Computed values

Within rev-vdW-DF2//r2SCAN+rVV10, the etch step (*Si)(*SiH)2SiF + HF(g) → (*SiH)2SiF2 + *SiH (HF breaking the Si-Si back bond) on H-Si(110) surface with each top Si atom singly terminated (1.25 nm² surface cell) (remark: r2SCAN+rVV10 missed its lab check on barriers) is found to have an activation barrier relative to the adsorbed reactants of 1.69 eV, a barrier height relative to the separated reactants of 1.42 eV and a ΔE‡_rev of 2.31 eV.

Within HSE06-D3(BJ)//r2SCAN+rVV10, the reaction O-H* + (O)2GaEt* → (O)3Ga* + C2H6 (later ligand exchange; following O-H* + GaEt3 → O-GaEt2* + C2H6 and then O-H* + O-GaEt2* → (O)2GaEt* + C2H6; the grafted Ga is bonded to two O of the surface) on amorphous SiO2 with 4.1 OH/nm² (1.45 nm² surface cell) (remark: r2SCAN+rVV10 missed its lab check on barriers; may be largely strain; one patch of a glass that a learned potential made) is found to have an activation energy barrier (E_a) of 1.94 eV and a backward barrier from the adsorbed products of 1.18 eV.